Calculated properties

r2SCAN meta-GGA predicts that SrPd2Au (R-3m) has a spectral width of the indefinite-permittivity range of 0.00 eV and an average interband ε₂ between 800 and 2500 nm of 28.